Computed values

theta-Al2O3 (C2/m, monoclinic), missing Al atom (V_Al), charge -2, spin 1/2, on the Al site with 4 O at a mean 1.77 Å, about Cs symmetry, nucleus: Al with 6 O at 1.80 to 2.09 Å, part of the defect, 6.34 Å from the atom with the most spin | PBEsol on HSE06 geometries | quadrupole coupling constant C_Q(²⁷Al) -11.6 MHz | N↑ − N↓ in the atom's Voronoi cell 0.000 electrons